tantalum heminitride (P-31m, trigonal), Cl interstitial (Cl_i), another low-lying interstitial site, chlorine adjacent to 6 tantalum and 8 nitrogen atoms, 2.16 Å from the nearest tantalum position in the perfect crystal by DFT (r2SCAN) => shortest Cl-Ta distance 2.44 Å, shortest Cl-N distance 2.63 Å